- Ti6IrGa (Pm-3): r²SCAN bare Drude plasma energy 2.63 eV, lowest plasmon energy 16.33 eV, Q$_{LSP}$ (−ε′/ε″) at 633 nm 0.18, percentage of solar radiation absorbed by an opaque slab 38 %, T$_{vis}$ of a 10 nm film 20 %, mean imaginary dielectric constant ε₂ due to interband transitions at wavelengths of 800 to 2500 nm 51